Computed values

Calculations on AgCo8S8 (space group Fm-3m) with GGA-PBEsol yield a V/N of 14.5 A^3/atom.